GaInP2 in P3m1 / GGA-PBE / ρ_calc: 4.333 g/cm³ / average nearest-neighbor distance ⟨dNN⟩: 2.437 Å / a-axis lattice constant: 4.042 Å / lattice parameter c: 6.676 Å / average of the 4 shortest interatomic distances from the P site: 2.486 Å
NbScLaNaO6 in C2/m / r²SCAN / calculated Eg^dir: 3.602 eV
InGaN2 in R3m, +2.25% biaxial strain in the (0001) plane / revPBE+D3 / strain energy Es: 11.27 meV per atom / average in-plane normal stress (+ tensile, − compressive): 5.537 GPa
Ta3HfC2O2 in P3m1 / MACE-MPA-0 (machine-learned potential) / bulk modulus: 220 GPa
InCd2AlO5 in P63/mmc / SevenNet-0 (machine-learned potential) (remark: without LO-TO splitting) / ω_max(Γ): 646 cm^-1
zinc telluride (ZnTe) in P6422, +0.75% equibiaxial strain in (0001) / LDA / strain energy Es: 0.797 meV per atom / average in-plane normal stress (+ tensile, − compressive): 0.695 GPa
hcp indium / r²SCAN / mean density of states in a window of roughly ±0.2 eV centred on EF: 0.445 states/eV per atom / Fermi velocity averaged over the Fermi surface: 14.40 10⁵ m/s
AlIn2N3 in I-4m2 / GGA-PBE / C13: 117.5 GPa / C33: 192.8 GPa / C44: 93.69 GPa
AlGaIn2N4 in P3m1, ε_[0001] = -2.4%, uniaxial / GGA-PBEsol / CBM effective mass: 0.10 m0
Zn2SeTe in P3m1 / GGA-PBE (remark: without LO-TO splitting) / ω_max(Γ): 199 cm^-1
Sr2ZrMnO6 in P4/mmm / WC (remark: not the ground state; doubtful: it includes the strain energy of another functional's geometry) / E_f: -3.0 eV/atom
Mo2Hf2CN3 in R-3m / r²SCAN / average volume per atom: 11 A^3/atom
TiRuPb2O6 in I4/m / GGA-PBEsol / ρ_calc: 9.070 g/cm³ / average nearest-neighbor distance ⟨dNN⟩: 2.100 Å / a-axis lattice constant: 5.535 Å / lattice parameter c: 7.879 Å / average of the 6 shortest interatomic distances from the Ti site: 1.963 Å
NbTaN2 in Pmm2 / GGA-PBE / average volume per atom: 11 A^3/atom
CrWB8 in C2/m, -4.5% equibiaxial strain in (100) / GGA-PBE / a-axis lattice constant: 7.632 Å / b-axis lattice constant: 2.793 Å / lattice parameter c: 7.109 Å / ρ_calc: 7.135 g/cm³ / average nearest-neighbor distance ⟨dNN⟩: 1.796 Å / shortest W nearest-neighbour distance: 2.135 Å
monoclinic AlGaO3, ε_[010] = +3%, uniaxial / GGA-PBE / average volume per atom: 11 A^3/atom
VMnAs2Br2 in Pm, +3% shear, axes [010] and [001] / GGA-PBEsol / largest atomic spin magnetic moment: 2.956 μ_B / strain energy Es: 1.753 meV per atom / shear stress: 0.927 GPa
MnV in Pm-3m / GGA-PBE / mean density of states in a window of roughly ±0.4 eV centred on EF: 0.504 states/eV per atom
CrVB7C in Pm, +0.75% equibiaxial strain in (001) / AM05 / average volume per atom: 7 A^3/atom
Al2Ga2N3P in Pmm2 / GGA-PBE / mean density of states in a window of roughly ±0.2 eV centred on EF: 0.044 states/eV per atom
NbSe2, sheet, -1.2% biaxial strain in its plane / r²SCAN / softest optical mode frequency at q = 0 (negative if unstable): 132.0 cm^-1
fluorite-type titanium hydride, 1.5 GPa / rev-vdW-DF2 / mean density of states in a window of roughly ±0.2 eV centred on EF: 0.575 states/eV per atom / Fermi velocity averaged over the Fermi surface: 1.923 10⁵ m/s
rock-salt neodymium monosulfide, +2% (001) biaxial strain, out-of-plane dimension fixed / GGA-PBE / mean density of states in a window of roughly ±0.2 eV centred on EF: 1.708 states/eV per atom / Fermi velocity averaged over the Fermi surface: 1.404 10⁵ m/s / spin polarization near the Fermi level: 83.49 % / largest atomic spin magnetic moment: 3.247 μ_B / strain energy Es: 6.994 meV per atom / average in-plane normal stress (+ tensile, − compressive): 2.563 GPa
CoNi3Cu2Sn6 in P-3m1 / GGA-PBE / mean density of states in a window of roughly ±0.4 eV centred on EF: 0.513 states/eV per atom
K2CdHgCl6 in P4/mmm, at 3 GPa / HSE / calculated Eg^dir: 3.334 eV
Ti2GeSi3 in C222, ε_[001] = +0.75%, uniaxial / r²SCAN / a-axis lattice constant: 4.833 Å / b-axis lattice constant: 8.333 Å / lattice parameter c: 8.654 Å / ρ_calc: 4.814 g/cm³ / average nearest-neighbor distance ⟨dNN⟩: 2.546 Å / shortest Ti nearest-neighbour distance: 2.558 Å
zirconium silicate (ZrSiO4) in F-43m, using the GeSiO4 cell parameters / GGA-PBE / CBM effective mass: 0.67 m0
indium phosphate (InPO4) in P3121 / HSE06@PBE / calculated Eg^dir: 5.121 eV
AlSc3N4 in Cmmm / GGA-PBE (remark: doubtful: the gap is so narrow that the bands may be inverted) / CBM effective mass: 0.21 m0
GeSi5 in Cm / r²SCAN / shortest Ge nearest-neighbour distance: 2.375 Å / maximum first-shell Ge–neighbour separation r_max: 2.432 Å
Sc2MgC2 in P-6m2 / r²SCAN / calculated bandgap energy: 0.3 eV
Au3NbS2Te2 in Cmm2 / r2SCAN+rVV10 / mean density of states in a window of roughly ±0.2 eV centred on EF: 0.204 states/eV per atom